crystal	space group	system	theory	remark	result
wurtzite AlN	P63mc	Mo on Al's site, charge -1, spin 2, about C1 symmetry, nucleus: Al with 4 N at 1.86 to 1.91 Å, 3.17 Å from the atom with the most spin	hybrid DFT (HSE06)	the sign means little, as η is near 1	e²qQ/h of ²⁷Al -3.56 MHz; EFG asymmetry parameter η 0.96
Ga2O3 in the amorphous phase	-	Ga atom (neighbours O at 1.84, 1.84 and 1.94 Å; H at 1.54 Å; nearest metal Ga at 2.92 Å; 1.54 Å from the defect) at an O vacancy with one H 3.0 Å away (charge -1; as H on metal; the missing O was bonded to 3 Ga; the metals nearest to the vacant site are Ga at 1.5 Å, Ga at 1.8 Å, Ga at 2.3 Å, Ga at 3.2 Å and Ga at 3.5 Å)	DFT (r2SCAN)	such values missed their lab check; a learned potential made the glass; metals trap two of the electrons	gallium-71 quadrupolar coupling C_Q -24.8 MHz; EFG asymmetry parameter η 0.71
anatase polymorph of TiO2 doped substitutionally with 1 Pb (for Ti) and interstitially with 2 H per 16 formula units	-	lowest arrangement found, stress-free, space group C2, the ideal anatase cell's axes a ≤ b	DFT (PBEsol)	not checked against measurements	cell length a 3.761 angstrom; b-axis lattice constant 3.761 angstrom; unit cell parameter c 10.125 angstrom; V/f.u. 35.81 Å3; maximum deviation of the cell angles from 90° 0.2 degrees
hydroxyl-covered monoclinic HfO2(-111) with OH densities of 2.3 nm⁻² (terminal) and 2.3 nm⁻² (bridging)	-	C atom (bonded to 3 H and N; one of 6 alike) of intact adsorbed HfCp(NMe2)3, coverage 0.76 per nm²	HSE06 ΔSCF on r²SCAN+rVV10 geometries	not checked against measurements	XPS C 1s chemical shift referenced to C bonded to 3 H and one N in gaseous tris(dimethylamido)cyclopentadienylhafnium -0.20 eV
hafnium(IV) carbide	Fm-3m	substitutional Mg impurity at the Hf site, rich limits set by the pure elements or spontaneous vacancies, ignoring other compounds	RPBE on r²SCAN geometries	not checked against measurements	Mg impurity formation energy in the Hf-rich limit, referenced to bulk Mg 3.59 eV; Mg impurity formation energy in the C-rich limit, referenced to bulk Mg 2.47 eV
inverse spinel dizinc stannate	P4_122	substitutional Si impurity at the Sn site	DFT (r2SCAN)	-	minimum Si–O interatomic distance in charge state 0 1.79 angstrom; Δr(Si) from the lattice site, q = 0 0.04 angstrom
a-InGaZnO (In:Ga:Zn = 5:1:3)	-	Zn atom (bonded to 4 O; 3.97 Å from the defect) at an O vacancy (charge 0; the missing O was bonded to 4 In; nearest metals In at 1.8 Å, In at 1.9 Å, In at 1.9 Å, In at 3.6 Å and In at 3.7 Å)	LAK on r²SCAN geometries	such values missed their lab check; a learned potential made the glass	⁶⁷Zn C_Q 15.4 MHz
substitutional defect Pt_Se in an unsupported InSe sheet one monolayer thick	-	-	hybrid DFT (HSE06)	a hybrid suits the metal reservoir poorly; not checked against measurements	formation energy when neutral, from fcc Pt and solid Se 2.11 eV
2H-moly disulfide	-	substitutional Cl impurity at the S site neighboring a substitutional N impurity at the S site, 2H polytype, at the measured lattice, charge -1, Cs symmetry, local vibrational mode: the highest of 4	DFT (r2SCAN)	-	harmonic wavenumber shift Δν for ¹⁵N-for-¹⁴N substitution at the defect's nitrogen atom -18.9 1/cm
titanium monoaluminide	P4/mmm	L10 structure, in compression along [001], other stresses relaxed	DFT (r2SCAN)	past the first instability in r2SCAN	min. Ti-Ti distance at max. stress (neighbors defined at zero strain) 2.95 angstrom; length of the longest original Ti–Ti bond at the stress maximum 2.95 angstrom; min. Al-Al distance at max. stress (neighbors defined at zero strain) 2.95 angstrom; length of the longest original Al–Al bond at the stress maximum 2.95 angstrom; shortest interatomic distance d(Ti–Al) at the highest stress for pairs that were neighbours before straining 2.75 angstrom; largest separation of initially neighbouring titanium and aluminum atoms at the highest stress reached 2.75 angstrom
Zr at the Σ27 (115)[1-10] symmetric tilt grain boundary in fcc Cu	-	substituting for Cu 2.0 Å from the boundary plane, one solute atom per 1.00 nm²	DFT (r2SCAN)	this method missed its lab check	ΔE_seg (bulk Cu substitutional reference, negative = exothermic segregation) -0.28 eV
a-InGaZnO (In:Ga:Zn = 3:1:2)	-	O atom (neighbours Zn at 1.97 Å (which has 4 O), Zn at 1.99 Å (4 O), In at 2.14 Å (6 O), In at 2.21 Å (5 O)), defect-free, quenched sample 5, 1 eV broadening, energy scale calibrated to ZnO's measured peak	r²SCAN with a full core hole	not checked against measurements; a learned potential made the glass	σ_peak (O K-edge absorption, 1st of 2 peaks) 1.22 Mb; X-ray absorption cross-section σ at the 2nd of 2 O K-edge peaks 0.87 Mb
cubic aluminium antimonide	-	substitutional Rh impurity at the Al site	DD-RSH-CAM	-	full width at half maximum of the emission band at room temperature for hole capture at charge -2 0.29 eV
alpha-Al2O3	R-3c	C on O's site next to Y on Al's site, charge 0, spin 1, about C1 symmetry, nucleus: O with 4 Al at 1.85 to 1.99 Å, 2.63 Å from the atom with the most spin	r²SCAN on HSE06 geometries	in a test radical the isotropic part was over 25% off the all-electron value	isotropic hyperfine parameter a for ¹⁷O -12.1 MHz; uniaxial hyperfine constant b of the oxygen-17 nucleus (A∥ = a + 2b) -4.53 MHz
Ti	P63/mmc	Rh migration by the interstitial mechanism	DFT (r2SCAN)	not checked against measurements; activation energies built on it missed their lab check	migration barrier in all three dimensions 0.35 eV
hydroxylated anatase TiO2(001), with 4.7 terminal OH per nm²	-	surface O atom (bonded to Ti, and to Ti of the adsorbate; 0.1 Å above the adsorbate-free surface's top heavy atom) beside the adsorbed product of the step O-TiF3* + H2O → O-TiF2(OH)* + HF (earlier: TiF4 binds at O-H and loses F as HF), coverage 0.78 per nm²	r²SCAN on r²SCAN+rVV10 geometries	the real surface's full reconstruction is left out; the product may have lower forms	Bader atomic charge q(O) in the electronic ground state -1.06 e; final-state Bader charge of O, including the core-hole charge -0.68 e
hydroxylated monoclinic ZrO2(001), with 7.5 bridging OH per nm²	-	reaction O-H* + InMe3 → O-InMe2* + CH4 (first ligand exchange), 1.07 nm² cell	RPBE//r²SCAN+rVV10	r2SCAN+rVV10 missed its lab check on barriers	activation energy from the adsorbed state 0.41 eV; relative energy of the TS (separated reactants = 0) 0.66 eV; transition-state energy relative to the adsorbed products 1.63 eV; effective activation barrier E_eff (maximum height of any state above any preceding state, desorption included) 0.66 eV
short-circuited RuAl(001)/Ga0.67Sc0.33N(0001)/RuAl(001) capacitor with a wurtzite film and Al-terminated electrodes	-	8 cation planes thick, ordered alloy with zigzag chains of the rarer cation, CsCl-type RuAl strained to fit the film, abrupt single-domain model	PBEsol on r²SCAN+rVV10 geometries	not checked against measurements	out-of-plane electric field Ez inside the film (negative if antiparallel to P) -1.1 MV/cm
gas-phase ligand exchange WH2Cp2 + SiH3N(CH3)2 → WH(N(CH3)2)Cp2 + SiH4	-	-	transition-state theory with Eckart tunneling on PW6B95-D3(BJ)//ωB97X-D3(BJ)	not checked against measurements; part of the path wasn't followed, so the barrier may be higher	log10 of the high-pressure-limit rate constant (cm³ molecule⁻¹ s⁻¹) at 100 °C -47.7; log10 of the high-pressure-limit rate constant (cm³ molecule⁻¹ s⁻¹) at 200 °C -41.1; log10 of the high-pressure-limit rate constant (cm³ molecule⁻¹ s⁻¹) at 300 °C -36.7; log10 of the high-pressure-limit rate constant (cm³ molecule⁻¹ s⁻¹) at 400 °C -33.6
α-cristobalite SiO2(101) with 4.9 single silanols per nm²	-	band of the antisymmetric N-C stretch of CH3 bonded to N (mixed with the rock of CH3 bonded to N; the lower in wavenumber of 2 such; one mode per cell) at the reacting site after the step O-H* + SiMe2(NMe2)2 → O-SiMe(NMe2)2* + CH4, 1.6 nm² cell	r²SCAN+rVV10	not checked against measurements; the product may have lower forms	IR intensity per cell with the field normal to the surface 5.4 km/mol
Ga vacancy with 3 extra H atoms near the Al2O3/GaN(0001) interface	-	3.4 Å into the GaN from interface 1, the Ga face, (0001), of GaN against Al2O3	HISS	one site in one model; the defect moves or rebonds away from this site; includes a wider rearrangement of the stack; not checked against measurements	energy required to remove 3 H as free atoms, with the charge staying at +2 11.53 eV; energy required to remove 3 H as free atoms, with the charge staying at +1 14.04 eV; binding energy relative to 3 free H atoms (positive if bound), Fermi level at the VBM of GaN 9.21 eV; binding energy of 3 H atoms with respect to free atoms, positive for bound, Fermi level at the middle of the GaN band gap 13.79 eV
Ti2CN	I4_1/amd	Cl in an interstitial position, Cl takes a site of C and pushes that atom out, under 1 bar each of HCl and H2, if no compound forms	PBEsol on rescaled r²SCAN geometries	not checked against measurements; the lowest interstitial has a host atom off its site, which may take a high barrier to reach; in the undisturbed crystal it would dissolve less, bind to vacancies much more strongly and perhaps move faster; the small cell strains the interstitial, raising its energy	log₁₀ ceq (dissolved Cl atoms per host atom, T = 100 °C) -98.9; log₁₀ ceq (dissolved Cl atoms per host atom, T = 400 °C) -57.1; log₁₀ ceq (dissolved Cl atoms per host atom, T = 800 °C) -37.6
aqueous cleavage of the Si-O bond of Si(OH)-O at a corner of the cage Si4O6, whose other corners bear H (a cluster model of SiO2) by water (helped by H3PO4)	-	3 further explicit waters, etchant at 1 mol/L, associative path	PBE0-D3(BJ)/SMD//B3LYP-D4	this method missed its lab check	relative Gibbs energy of the pre-reactive complex (25 °C, separated reactants as zero) 12.3 kJ/mol; activation free energy from the separated reactants to the first transition state (Si–O bond formation) at 25 °C 47.9 kJ/mol; Gibbs free energy of the intermediate (adduct) relative to the separated reactants at 25 °C 41.4 kJ/mol; ΔG(TS2, Si–O cleavage + 2 H transfers) vs. separated reactants at 25 °C 57.7 kJ/mol; relative Gibbs energy of the post-reaction complex (25 °C, separated reactants as zero) -46.1 kJ/mol
a-InZnO (In:Zn = 1:2)	-	In atom (bonded to 6 O; 3.78 Å from the defect) at an O vacancy holding one H (charge -1; as H on metal; the missing O was bonded to 2 In and 2 Zn; nearest metals Zn at 1.9 Å, In at 2.1 Å, Zn at 2.4 Å, In at 2.5 Å and Zn at 2.9 Å)	HSE06 on r²SCAN geometries	such values missed their lab check, which had only other elements; a learned potential made the glass; it may ionize in a larger cell; metals trap two of the electrons, and in HSE06 such forms are almost never as stable as charge +1; includes a lasting rearrangement of the glass; the sign means little, as η is near 1	quadrupole coupling constant C_Q of ¹¹⁵In 106 MHz